Calculated properties

Sc3MnC4 in Immm / r2SCAN meta-GGA / field gradient Vzz (Mn): -1.70 ×10²¹ V/m² / field gradient's asymmetry (Mn): 0.17 / quadrupole coupling size (Mn): 13.6 MHz / highest NQR line (Mn): 4.05 MHz / field gradient Vzz (C): 1.37 ×10²¹ V/m² / field gradient's asymmetry (C): 0.45
K₂MnH₅ in P4/mmm, no. 123 / r²SCAN shifted to the HSE06 gap / refractive index at long wavelengths: 1.79 / electronic permittivity: 3.20 / refractive index at 589 nm: 1.90 / birefringence at long wavelengths: 0.262 / birefringence at 589 nm: 0.377 / onset of direct absorption at 1 per μm: 2.65 eV
ThNiAl in P6̄2m, no. 189 / r2SCAN meta-GGA / absorption of a small sphere in water (400 to 700 nm): 13 μm²/μm³ / absorption of a small sphere in water (700 to 1350 nm): 3.7 μm²/μm³
Sc₇SnS₅ in Cmcm, no. 63 / r2SCAN meta-GGA / formation energy: -1.8 eV/atom
La₂AgAu₆ in P3̄m1, no. 164 / r2SCAN meta-GGA / unscreened plasma energy of free electrons: 4.43 eV / least unscreened plasma energy over polarisations: 3.86 eV / lowest plasmon: 10.41 eV / plasmonic quality −ε1/ε2 at 633 nm: 0.66 / sunlight absorbed by an opaque piece: 39 % / daylight through a 10 nm film: 40 %
ZrVO₄F in C2/m, no. 12 / r2SCAN meta-GGA / bulk modulus: 130 GPa
CuAl in P2₁3, no. 198 / r2SCAN meta-GGA / nearest neighbours (Cu–Al): 2.46 Å
SrCaPd in P2₁/m, no. 11 / r²SCAN+rVV10 / formation energy: -0.5 eV/atom
EuPdIn₄ in Cmcm, no. 63 / r2SCAN meta-GGA / volume: 24 Å³/atom
Zn2(SeO4)(TeO3) in P21 / r2SCAN meta-GGA / formation energy: -1.2 eV/atom
Ni₃IrGe₄ in Pm, no. 6 / r2SCAN meta-GGA / shear modulus: 74.5 GPa / Young's modulus: 194 GPa / Poisson ratio: 0.30 / density: 9.82 g/cm³ / hydrostatic bulk modulus: 159 GPa / universal anisotropy index: 1.1
YPd₂Al₅ in Immm, no. 71 / r2SCAN meta-GGA / mean Bader charge (Y): 1.73 e / mean Bader charge (Pd): -3.65 e / mean Bader charge (Al): 1.12 e
YIrO₄ in P2₁/c, no. 14 / r2SCAN meta-GGA / Neel temperature: 244 K / mean field temperature: 470 K / Curie Weiss temperature: 189 K / magnon bandwidth: 265 meV / fastest magnon speed: 29 km/s / slowest magnon speed: 14 km/s
SrCaSn₂O₆ in Pmc2₁, no. 26 / r2SCAN meta-GGA / electron mass (along c): 0.37 m_e / electron mass (along a): 0.41 m_e / electron mass (along b): 0.44 m_e
Cu3B7O13I in F-43c / r²SCAN+U / largest spin moment within a sphere: 0.77 μB / mean spin splitting in the top 1 eV of filled states: 0.001 eV / mean spin splitting in the bottom 1 eV of empty states: 0.00 eV / best other order less best altermagnet: 1.7 meV per magnetic atom
TaNi14Ga in P4/mmm / r2SCAN meta-GGA / net spin moment (with spin-orbit coupling): 6.48 μB per formula unit